Calculated properties

Compound	Space group	Case	Theory	Remark	Result
single gas-phase pair of neutral Ga atoms	-	most stable electronic state found	scalar-relativistic r2SCAN	-	energy of the HOMO with the atoms 0.25 Å apart -7.87 eV; energy of the HOMO with the atoms 0.3 Å apart -7.05 eV; energy of the HOMO with the atoms 0.35 Å apart -4.42 eV; energy of the HOMO with the atoms 0.4 Å apart -4.14 eV; energy of the HOMO with the atoms 0.45 Å apart -3.76 eV; energy of the HOMO with the atoms 0.5 Å apart -2.96 eV
a free-standing (011) film of 12 cation layers cut from polar orthorhombic (Pca21) Hf0.5Zr0.5O2	-	polar axis c, Hf and Zr in alternate planes, with 1 × (OH⁻ added on the positive face and H⁺ added on the negative face) per 37 Å² cell	r2SCAN+rVV10	not checked against measurements; sensitive to the arrangement of H; the k-mesh can miss a band edge	EA (bulk band edge, positive polar face) 2.88 eV; electron affinity of the P− face measured from the bulk E_C 1.49 eV
O-site vacancy in amorphous quaternary In–Ga–Zn–O, In:Ga:Zn = 10:1:1	-	model 1 (177 atoms/cell)	r2SCAN + transition-state theory	a learned potential made the glass; not checked against measurements	log10 of the defect diffusion coefficient in cm²/s for charge state +2 at 100 °C -16.9; log10 of the defect diffusion coefficient in cm²/s for charge state +2 at 200 °C -13.8; log10 of the defect diffusion coefficient in cm²/s for charge state +2 at 300 °C -11.7; log10 of the defect diffusion coefficient in cm²/s for charge state +2 at 400 °C -10.2
Bi-substituted 4H-SiC (P63mc, 2.78% of C atoms replaced, dopant density 1.3×10²¹ cm⁻³)	-	periodic neutral impurity centers of 3m symmetry, hexagonal site with a first shell of 4 Si, pristine r2SCAN lattice vectors, non-SOC calculation	r2SCAN	not checked against measurements; another form is close in energy, and other methods may prefer it	electron Fermi energy (E_F − E_c) from the unperturbed host band structure at the same carrier concentration 0.378 eV; density of states at the Fermi energy for a rigid-band model of the pristine host with equal electron density 7.7e+21 per eV per cm³
antipolar orthorhombic (Pbca) ZrO2 with La on 6.25% of the cation sites and compensating vacancies on 1.56% of the O sites, with the dopants filling adjacent cation planes in turn, normal to the polar phase's b axis	-	Zr30La2O63 cell at its equilibrium lattice parameters	r2SCAN+rVV10	not checked against measurements	theoretical VBM–CBM gap (counting any defect levels) 4.06 eV
Al(CH3CH(CH2)CH3)Cl2 adsorbed on Al/Co-terminated CoAl(110)	-	-	detailed balance with unit sticking on rev-vdW-DF2	this method missed its lab check on binding energies; some starts fell apart, so it may be short-lived	log10 k_des (s⁻¹) at 200 °C -3.3; log10 k_des (s⁻¹) at 300 °C 0.4; log10 k_des (s⁻¹) at 400 °C 3.0
the reaction CCH2CH2CO* → CCHCH2CO* + H* on Ru(0001)	-	-	rev-vdW-DF2	not checked against measurements	energy of reaction with all species adsorbed separately -0.06 eV
reaction cyclo[C(CHCH2)CCHCHCH]* → cyclo[C(CH)CCHCHCH]* + CH2* on Si-terminated IrSi(011) (axes b < a < c)	-	-	RPBE//rev-vdW-DF2	not checked against measurements	energy of reaction with all species adsorbed separately 0.22 eV
gaseous WOBr3	-	10 Pa mixed with 100 Pa of N2	unimolecular rate theory on CCSD(T)//PBE0-D3(BJ)	the same calculation in ωB97M-V missed its lab check on main-group rates; a ground state's spin is unsure	log10(k_max / s⁻¹) for total one-step unimolecular decomposition at 100 °C, with k_max an upper bound -25.8; log10(k_max / s⁻¹) for total one-step unimolecular decomposition at 200 °C, with k_max an upper bound -17.2; log10(k_max / s⁻¹) for total one-step unimolecular decomposition at 300 °C, with k_max an upper bound -11.7; log10(k_max / s⁻¹) for total one-step unimolecular decomposition at 400 °C, with k_max an upper bound -8.1; temperature for an upper-limit total one-step unimolecular decomposition rate of 0.01 s⁻¹ 695 °C
monolayer GeS (SnS type)	-	in a form with no polar shift, on the polar form's lattice	r2SCAN	not checked against measurements	total energy with respect to the polar structure 1006.83 meV per 4-atom cell
Cu	Fm-3m, no. 225	randomly located oxygen interstitial defects (O_i), N_defects/N_sites = 5.8/100	r2SCAN on PBEsol geometries	-	Fermi-level DOS per atom 0.29 states/(eV atom)
AlAs	-	Sn-for-As substitution, N_defect = 1e20 cm^-3, charge state -1, free-carrier scattering omitted	r2SCAN + T-matrix and Boltzmann transport	this method missed its lab check on dopants that give free carriers; the defect's scattering is probably a little low	κ_lat at 300 K with the defect modeled as a pure force-constant perturbation 62.0 W/m·K